Calculations on gaseous InMe2(hfac)⁺ (doublet, cation of: (hexafluoroacetylacetonato)dimethylindium) with ωB97X-D3(BJ) yield an angle subtended at In by two O atoms of 87 degrees.